First-principles data

compound  symmetry  case  theory  remark  result
PtZn$_3$(100) surface  #59  4.4 Å thick film  MACE-MPA-0 (machine-learned potential)  -  surface formation energy 0.81 J m⁻²
Cd$_5$Hg$_3$Te$_8$  #81  neutral Cd vacancy (V$_{Cd}$) (site 2 of 4), 32-atom supercell, elemental reference states  hybrid DFT (HSE06)  doubtful: it includes the strain energy of another functional's geometry  defect formation energy 3.27 eV